Crystal  Case  Functional  Remark  Gallium-71 quadrupolar coupling C_Q [MHz]
low-density non-crystalline InGaZnO₄ (mass density 5.53 g/cm³)  Ga atom (bonded to 4 O; 2.81 Å from the defect) at interstitial H (charge +1; as a hydroxyl; nearest metals Ga at 2.4 Å, In at 2.7 Å, Ga at 2.8 Å, Zn at 2.9 Å and Ga at 2.9 Å)  LAK on r²SCAN geometries  such values missed their lab check; a learned potential made the glass  -11.8